compound, case, method, net unpaired spin inside the atomic Voronoi polyhedron [electrons]
zincblende SiGe, "interstitial hydrogen atom adjacent to a vacant silicon site, an ordered alloy, charge -1, spin 1, about C3v symmetry, nucleus: Si with 4 Ge at 2.40 to 2.43 Å, 2.43 Å from the atom with the most spin, mean of 6 alike", r2SCAN on HSE06 geometries, 0.056